Q: What does r²SCAN give for Mg6SeS5 [#189]?
A: The mean atomic volume is 18.2 Å^3/atom.

Task: estimate the MACE-MPA-0 (machine-learned potential) result for NbNi2Si2 [I4/mmm].
Answer: lowest optical phonon frequency at Γ (imaginary shown as negative) 104.4 cm-1

Task: estimate the r²SCAN result for SnMg2O4 [#36].
Answer: mean atomic volume 10.7 Å^3/atom

Task: estimate the rSCAN result for PtNb2V [#131].
Answer: calculated electronic band gap 0.00 eV